DFT results

Formula  Symmetry  Method  Remark  Formation enthalpy [eV per atom]  expt.
Ag2HfSe3  C2/m  r2SCAN  -  -0.79  -
monoclinic Zn2SnCd2Te5  Cc  PBEsol  -  -0.28  -
triclinic AlAg7  P-1  PET-MAD-S 1.6 (machine-learned potential)  -  0.00  -
monoclinic Pt2MoSe3Te3  Cm  PET-OMat-S (machine-learned potential)  doubtful: it includes the strain energy of another functional's geometry  -0.23  -
rhombohedral PbNiCl6  R-3  r2SCAN  -  -0.80  -
Ni4Al5  P-1  PBEsol  -  -0.53  -
tetragonal Ni6GaZr  P4/mmm  HSE06  -  -0.33  -
cubic CdBaNaSb  P-43m  r2SCAN  -  -0.53  -
rhombohedral Al3CoTa2  R-3m  PBEsol  -  -0.40  -
rhombohedral Bi2PS  R-3m  PBEsol  -  -0.07  -
monoclinic Al4Ni2CoIr  Cm  PBEsol  -  -0.71  -
rhombohedral Hf4SiC5  R3m  SevenNet-0 (machine-learned potential)  doubtful: it includes the strain energy of another functional's geometry  0.12  -
cubic AgPdZrMg  F-43m  RPA@r²SCAN  doubtful: it includes the strain energy of another functional's geometry  -0.38  -
SnHg2Zn2Se5  R3m  r²SCAN+rVV10  -  -0.40  -
orthorhombic SrMgF4 (strontium magnesium fluoride)  Cmcm  PBEsol  -  -3.69  -
orthorhombic AgCu3O4  Cmmm  MACE-MPA-0 (machine-learned potential)  -  -0.59  -
cubic GaZnRhIr  F-43m  LDA  -  -0.49  -
β-boron oxide  Cmc21  BLYP  doubtful: it includes the strain energy of another functional's geometry  -2.38  B2O3 (hexagonal, P3121): formation enthalpy = -1273.5 kJ/mol (298 K)
trigonal W3VC2N2  P3m1  AM05  doubtful: it includes the strain energy of another functional's geometry  -0.49  -
tetragonal Al4Ir2Fe  I4/mmm  SCAN  doubtful: it includes the strain energy of another functional's geometry  -0.78  -
trigonal ordered SnTe0.25S1.75  P3m1  HSE06+D3(BJ)  doubtful: it includes the strain energy of another functional's geometry  -0.51  -
monoclinic AlScY2N4  C2/m  r2SCAN  -  -1.74  -
chalcopyrite ZnGeAs2  I-42d  PBEsol  -  -0.13  formation enthalpy = -73.2 kJ/mol, or -0.19 eV/atom
AuAlSe2  I-42d  mBEEF  -  -0.54  -